Q: What does transition-state theory on ωB97M-V//PBE0-D3(BJ) give for the gas-phase reaction BH2Me → BH + CH4 (remark: not checked against measurements)?
A: The log10 of the first-order rate coefficient at the high-pressure limit, in s⁻¹, at 200 °C is -30.7, the log10 of the first-order rate coefficient at the high-pressure limit, in s⁻¹, at 300 °C is -23.0 and the log10 of the first-order rate coefficient at the high-pressure limit, in s⁻¹, at 400 °C is -17.5.

Q: What does transition-state theory on r2SCAN-D4//PBE0-D3(BJ) give for the gas-phase reaction TeH(OEt) → Te + EtOH (remark: not checked against measurements; the products need a change of spin)?
A: The log10 of the first-order rate coefficient at the high-pressure limit, in s⁻¹, at 200 °C is -3.4, the log10 of the first-order rate coefficient at the high-pressure limit, in s⁻¹, at 300 °C is -0.5 and the log10 of the first-order rate coefficient at the high-pressure limit, in s⁻¹, at 400 °C is 1.5.